Compound; Symmetry; Case; Functional; Remark; Gallium-69 contact hyperfine constant [MHz]; Anisotropic part (A∥ − a_iso)/2 of the ⁶⁹Ga hyperfine interaction [MHz]
wurtzite GaN; P63mc; Al on Ga's site next to Fe on Ga's site, charge 0, spin 5/2, about C1 symmetry, nucleus: Ga with 4 N at 1.94 to 1.95 Å, 3.18 Å from the atom with the most spin, the lower in isotropic coupling's size of 2 such; DD-PBE0 on HSE06 geometries; the isotropic part lacks core polarization; 6.69; 1.05